DFT results

| formula | system | functional | remark | result |
|---|---|---|---|---|
| slab model of the antipolar orthorhombic Pbca ZrO₂ (100) surface (free-standing, 6 cation layers) | (a, b, c) = (10.1, 5.3, 5.1) Å for indexing, 2:1 F-for-O exchange on both faces, 2 O replaced per face per 27 Å² cell | r2SCAN+rVV10 | not checked against measurements | average Bader charge on the cations of cation plane 1, counting inwards from the surface (mean of the two sides) 2.78 e; average Bader charge on the cations of cation plane 2, counting inwards from the surface (mean of the two sides) 2.69 e; average Bader charge on the cations of cation plane 3, counting inwards from the surface (mean of the two sides) 2.68 e |
| freestanding HfO₂ membrane with (001) faces and 6 cation layers, derived from the polar oIII polymorph (Pca2_1) | ε_biaxial = -3%, 1 OH⁻(ads) on P+ and 1 H⁺(ads) on P− per cell of area 25 Å², polar axis ∥ [001] | r2SCAN+rVV10 | not checked against measurements | ⟨q_Bader⟩ of cations in cation layer 1 (numbered from the surface that P points to) 2.61 e; ⟨q_Bader⟩ of cations in cation layer 2 (numbered from the surface that P points to) 2.65 e; ⟨q_Bader⟩ of cations in cation layer 3 (numbered from the surface that P points to) 2.65 e; ⟨q_Bader⟩ of cations in cation layer 4 (numbered from the surface that P points to) 2.65 e; ⟨q_Bader⟩ of cations in cation layer 5 (numbered from the surface that P points to) 2.65 e; ⟨q_Bader⟩ of cations in cation layer 6 (numbered from the surface that P points to) 2.61 e |
| freestanding Hf₀.₅Zr₀.₅O₂ membrane with (001) faces and 8 cation layers, derived from the tetragonal P42/nmc polymorph | bare slab with cations ordered in alternating Hf and Zr planes, Miller indices for a 3.6 × 3.6 × 5.2 Å cell | r2SCAN+rVV10 | not checked against measurements | average Bader charge on the cations of cation plane 1, counting inwards from the surface (mean of the two sides) 2.60 e; average Bader charge on the cations of cation plane 2, counting inwards from the surface (mean of the two sides) 2.66 e; average Bader charge on the cations of cation plane 3, counting inwards from the surface (mean of the two sides) 2.67 e; average Bader charge on the cations of cation plane 4, counting inwards from the surface (mean of the two sides) 2.67 e |